Calculated properties

## the gas-phase ligand exchange MoH2Cl2 + AlH3 → MoH3Cl + AlH2Cl
ωB97X-D3(BJ) results
r_Mo–H (new bond in product 1): 1.68 Å
Mayer bond order of the first product's new molybdenum–hydrogen bond: 0.98
partial atomic charge (Hirshfeld) on Mo in product 1: 0.55 e
Al–Cl internuclear separation for the new bond in the second-listed product: 2.10 Å
Mayer's bond order for the new aluminum-chlorine bond in the second-listed product: 1.18
net charge on Al in the second product from Hirshfeld population analysis: 0.52 e